Simulation summary

At the r2SCAN+rVV10 level, a shorted capacitor of tetragonal (P4mm) BaTiO3 (001) between Pt(001) electrodes (17 cation planes thick, ending in TiO2, fcc Pt strained to fit the film, abrupt single-domain model, with Sn in place of all the outermost cations at its top interface, polarized toward the top interface, planes counted from the interface that the polarization points away from) (remark: not checked against measurements) shows a mean net Bader charge on the cations of cation layer 7 of 2.28 e, a mean net Bader charge on the cations of cation layer 8 of 1.57 e, a mean net Bader charge on the cations of cation layer 9 of 2.28 e, a mean net Bader charge on the cations of cation layer 10 of 1.57 e, a mean net Bader charge on the cations of cation layer 11 of 2.28 e and a mean net Bader charge on the cations of cation layer 12 of 1.57 e.
At the r2SCAN+rVV10 level, a shorted capacitor of wurtzite Al0.67Sc0.33N (0001) between Mo(110) electrodes (8 cation planes thick, ordered alloy with zigzag chains of the rarer cation, bcc Mo strained to fit the film, abrupt single-domain model, with Al in place of the metal of the electrode's first plane at its top interface, polarized away from the top interface, planes counted from the interface that the polarization points away from) (remark: not checked against measurements; an electrode reconstructed) shows a mean net Bader charge on the cations of cation layer 7 of 2.22 e and a mean net Bader charge on the cations of cation layer 8 of 2.03 e.
At the r2SCAN+rVV10 level, a short-circuited metal-insulator-metal stack (metal: Al(111), insulator: wurtzite Al0.67Sc0.33N(0001)) (8 cation planes thick, ordered alloy with zigzag chains of the rarer cation, fcc Al strained to fit the film, abrupt single-domain model, polarized from bottom to top, with one N vacancy in the outermost layer at the bottom interface, one per 55 Å², neutral cell, planes counted from the interface that the polarization points away from) (remark: not checked against measurements; an electrode reconstructed) shows a mean net Bader charge on the cations of cation layer 7 of 2.23 e and a mean net Bader charge on the cations of cation layer 8 of 2.05 e.
According to r2SCAN+rVV10, a shorted capacitor of polar (Pca21) ZrO2 (001) between Ti-ended TiN(111) electrodes (8 cation planes thick, rock-salt TiN strained to fit the film, abrupt single-domain model, polarization counted from cubic fluorite, with 1 O added for each outermost cation at its top interface, polarized away from the top interface, planes counted from the interface that the polarization points away from) (remark: not checked against measurements) has a mean net Bader charge on the cations of cation layer 7 of 2.63 e and a mean net Bader charge on the cations of cation layer 8 of 1.83 e.
According to r2SCAN+rVV10, a shorted capacitor of wurtzite Al0.67Sc0.33N (0001) between W(110) electrodes (8 cation planes thick, ordered alloy with zigzag chains of the rarer cation, bcc W strained to fit the film, abrupt single-domain model, with 1/3 N added for each outermost cation at its top interface, polarized away from the top interface, planes counted from the interface that the polarization points away from) (remark: not checked against measurements) has a mean net Bader charge on the cations of cation layer 7 of 2.22 e and a mean net Bader charge on the cations of cation layer 8 of 2.08 e.
At the r2SCAN+rVV10 level, ferroelectric orthorhombic (Pca2_1) Hf0.5Zr0.5O2(001) sandwiched between RuAl(110) electrodes under short-circuit conditions (10 cation planes thick, ordered alloy, CsCl-type RuAl strained to fit the film, abrupt single-domain model, polarization counted from cubic fluorite, planes counted from the interface that the polarization points away from) (remark: not checked against measurements) shows a mean net Bader charge on the cations of cation layer 7 of 2.67 e, a mean net Bader charge on the cations of cation layer 8 of 2.67 e, a mean net Bader charge on the cations of cation layer 9 of 2.66 e and a mean net Bader charge on the cations of cation layer 10 of 2.34 e.
At the r2SCAN+rVV10 level, an MFM capacitor at V = 0 (film: Pca21 Hf0.5Zr0.5O2 (001), both electrodes: IrO2 (100) with O termination) (8 cation planes thick, ordered alloy, rutile IrO2 strained to fit the film, abrupt single-domain model, polarization counted from cubic fluorite, with 1 O added for each outermost cation at its top interface, polarized toward the top interface, planes counted from the interface that the polarization points away from) (remark: not checked against measurements) shows a mean net Bader charge on the cations of cation layer 7 of 2.67 e and a mean net Bader charge on the cations of cation layer 8 of 2.64 e.
According to r2SCAN+rVV10, a shorted capacitor of wurtzite Al0.86B0.14N (0001) between Al(111) electrodes (8 cation planes thick, ordered alloy with zigzag chains of the rarer cation, fcc Al strained to fit the film, abrupt single-domain model, planes counted from the interface that the polarization points away from) (remark: not checked against measurements; the electrode is strained by up to 5.2%; an electrode reconstructed) has a mean net Bader charge on the cations of cation layer 7 of 2.36 e and a mean net Bader charge on the cations of cation layer 8 of 2.06 e.
According to r2SCAN+rVV10, a polar tetragonal (P4mm) KNbO3(001) slab between the (001) faces of two short-circuited rhodium electrodes (film 16 cation planes thick, bottom/top terminal layers NbO2/KO, fcc Rh electrodes adopting the film's in-plane lattice parameter, abrupt, single-domain, polarization directed toward the upper interface, layer count begins at the interface the polarization points away from) (remark: not checked against measurements) has a mean net Bader charge on the cations of cation layer 7 of 2.85 e, a mean net Bader charge on the cations of cation layer 8 of 0.83 e, a mean net Bader charge on the cations of cation layer 9 of 2.85 e, a mean net Bader charge on the cations of cation layer 10 of 0.83 e, a mean net Bader charge on the cations of cation layer 11 of 2.85 e and a mean net Bader charge on the cations of cation layer 12 of 0.83 e.
According to r2SCAN+rVV10, a shorted metal-ferroelectric-metal structure of Pca2_1 Hf0.5Zr0.5O2(001) with Pd(110) as top and bottom electrodes (8 cation planes thick, ordered alloy, fcc Pd strained to fit the film, abrupt single-domain model, polarization counted from cubic fluorite, polarized from bottom to top, with one O moved from the film's outermost layer into the electrode at the bottom interface, one per 79 Å², neutral cell, planes counted from the interface that the polarization points away from) (remark: not checked against measurements; an electrode reconstructed; the defect may be spread over several sites) has a mean net Bader charge on the cations of cation layer 7 of 2.67 e and a mean net Bader charge on the cations of cation layer 8 of 2.48 e.